First-principles data

Compound, Space group, Functional, Result
Sc2MgInC, P4/mmm, r2SCAN, "CIE L* 70; colour parameter a* 4; b* coordinate in CIELAB colour space -2; CIE 1976 a,b chroma 5"
Li2Mg3Pt2Ga, "P-4m2, #115", r2SCAN, Re(ε) at 633 nm -14; imaginary part of the dielectric function at 633 nm 6.2
RuSbP, P21/c, r2SCAN, density of states at the Fermi level with spin-orbit coupling 0.52 per eV per atom
Rb2Ge2Se5, C2/c, r2SCAN+rVV10, energy separation between the two highest valence bands 0.00 eV
Ti8C2N3, "C2/m, #12", r2SCAN, number of 3d electrons per titanium atom in filled states 2.7; barycentre of the filled part of the Ti 3d band referenced to the Fermi energy -2.59 eV; number of 2p electrons per carbon atom in filled states 3.4; barycentre of the filled part of the C 2p band referenced to the Fermi energy -3.73 eV; number of 2p electrons per nitrogen atom in filled states 4.1; barycentre of the filled part of the N 2p band referenced to the Fermi energy -5.48 eV
TiIr3Ga2, P4/mmm, r2SCAN, average interband ε₂ between 800 and 2500 nm 19
double perovskite LiSm2IrO6, -, r2SCAN, elastic constant C46 4.2 GPa
Ba2Pt5Au12, "R-3m, #166", r2SCAN, mean Bader atomic volume of barium 23.4 Å³; mean Bader atomic volume of platinum 18.2 Å³; mean Bader atomic volume of gold 19.5 Å³
ScZrPtCu, "F-43m, #216", r2SCAN, first-neighbor distance r(Sc–Cu) 2.84 Å; first-neighbor distance r(Sc–Pt) 2.84 Å; first-neighbor distance r(Zr–Pt) 2.84 Å
Mg3Au4In4, Immm, r2SCAN, mean Bader atomic volume of magnesium 6.7 Å³; mean Bader atomic volume of gold 29.7 Å³; mean Bader atomic volume of indium 22.1 Å³
La4IrPtI2, "P2/m, #10", r2SCAN+rVV10, density of states at the Fermi level 0.60 per eV per atom
BaLaCdNbO6, "P1, #1", r2SCAN shifted to the HSE06 gap, direct absorption onset at α = 1 μm⁻¹ 4.80 eV; calculated E_onset − E_g 0.12 eV; direct absorption onset at α = 10 μm⁻¹ 5.27 eV; α at 589 nm (direct transitions only) 0.00 per μm; η_max of an ideal 0.5 μm thick solar cell (direct transitions only) 0.0 %
ZnAuF6, "R-3, #148", HSE06, calculated direct gap E_g^dir 2.39 eV; calculated band gap including spin-orbit coupling 2.10 eV
ZrV2B4, Immm, r2SCAN, unscreened Drude plasma energy 3.20 eV; lowest unscreened intraband plasma energy over electric-field directions 2.96 eV; energy of the lowest-lying plasmon 22.50 eV; fraction of incident sunlight absorbed by an opaque specimen 43 %; visible transmittance T_vis at a film thickness of 10 nm 23 %; width of the hyperbolic region 0.00 eV
CrCo2ZnN, "P4/mmm, #123", r2SCAN, wavelength at the reflectance minimum 410 nm; dip reflectance 38 %
Rb3Tl3PuBr8, "R-3m, #166", HSE06, calculated energy gap 1.1 eV